ordered Al0.25In0.75As0.25Sb0.75 (space group No. 160) by PET-OMat-S (machine-learned potential) → bulk modulus 42 GPa
Ba4SiGe3O12 (space group P1) by MACE-MPA-0 (machine-learned potential) → bulk modulus 49 GPa
TaRu2Al (space group No. 123) by PET-OMAD-S (machine-learned potential) → bulk modulus 233 GPa
Hf6NbN7 (space group R-3m) by PET-OMAD-S (machine-learned potential) → bulk modulus 256 GPa
In2GaN3 (space group No. 8) by PET-OMat-S (machine-learned potential) → bulk modulus 132 GPa
A15 Nb3Si (space group No. 223) by PBE → bulk modulus 181 GPa
ordered CuIn0.5Al0.5O2 (space group No. 12) by PBE → bulk modulus 139 GPa
ordered Cs0.75K0.25Cl0.5I0.5 (space group No. 139) by PBEsol → bulk modulus 12 GPa